compound & case & method & remark & core-level In 3d binding-energy shift (relative to its element's mean in the defect-free film) [eV] \\
\hline
InGaZnO$_{4}$ quenched into the amorphous state at 270 K ps⁻¹ & In atom (neighbours O at 2.06, 2.19, 2.27, 2.38 and 2.54 Å; H at 1.75 Å; nearest metal Zn at 3.09 Å; 1.75 Å from the defect) at interstitial H (charge -1; as H on metal; nearest metals In at 1.8 Å, Zn at 2.0 Å, Zn at 2.5 Å, Ga at 3.2 Å and Zn at 3.2 Å) & LAK ΔSCF on r2SCAN geometries & not checked against measurements; a learned potential made the glass; usually not the lowest form at this charge; includes a lasting rearrangement of the glass; without the cell's charged background, about 0.2 eV higher per unit of positive charge & -0.03 \\